DFT results

We ran SevenNet-l3i5 (machine-learned potential) on ordered ZnSnS1.5Se0.5 (space group Cm) (remark: without LO-TO splitting) and found that its highest zone-center phonon is 286 cm-1. When VF5 (space group Cc) (under 0.5 GPa) is calculated with rVV10 (remark: without LO-TO splitting), the highest zone-center phonon is 798 cm-1. When V2TaIr (space group P42/mmc) is calculated with PET-MAD-S 1.6 (machine-learned potential) (remark: without LO-TO splitting), the highest zone-center phonon is 281 cm-1. We ran PET-MAD-S 1.6 (machine-learned potential) on ordered PbGe0.25Sn0.75 (space group Amm2) (biaxially strained by -2.4% in the (010) plane, cell otherwise fixed) (remark: without LO-TO splitting) and found that its highest zone-center phonon is 212 cm-1. We ran PBEsol on ordered Ba0.5Ca0.5As (space group P-6m2) (-1% strain applied along the [1-100] axis) (remark: without LO-TO splitting) and found that its highest zone-center phonon is 223 cm-1. When Cd4SSe3 (space group Pmn21) is calculated with Hartree-Fock (remark: without LO-TO splitting), the highest zone-center phonon is 260 cm-1. When Ca2AuCu3 (space group Cm) is calculated with PBEsol (remark: without LO-TO splitting), the highest zone-center phonon is 214 cm-1. When La2Y2O4TeSe (space group Amm2) (+2% (001) biaxial strain) is calculated with PBEsol (remark: without LO-TO splitting), the highest zone-center phonon is 551 cm-1. We ran vdW-DF-cx on NbNi2 (space group Immm) (+2.4% (001) biaxial strain) (remark: doubtful: the differences between the cells may be largely numerical noise or rounding; without LO-TO splitting) and found that its highest zone-center phonon is 244 cm-1. When TiSn (space group P63/mmc) is calculated with SOGGA (remark: doubtful: it relaxed to a cell whose proportions differ from the given one's by over 8%; without LO-TO splitting), the highest zone-center phonon is 286 cm-1. When LiHS (space group Ama2) is calculated with LDA (remark: without LO-TO splitting), the highest zone-center phonon is 2487 cm-1. We ran r2SCAN+D3(BJ) on Hf3Te2 (space group I4/mmm) (remark: without LO-TO splitting) and found that its highest zone-center phonon is 175 cm-1.